Q: What does r2SCAN give for Ba2(Se2O5)(SeO3) [P-1]?
A: The 24 component of the elastic stiffness tensor in Voigt notation is 1.8 GPa, the 25 component of the elastic stiffness tensor in Voigt notation is -1.6 GPa, the 26 component of the elastic stiffness tensor in Voigt notation is 0.0 GPa, the 34 component of the elastic stiffness tensor in Voigt notation is -1.8 GPa, the 35 component of the elastic stiffness tensor in Voigt notation is -4.3 GPa and the 36 component of the elastic stiffness tensor in Voigt notation is 3.1 GPa.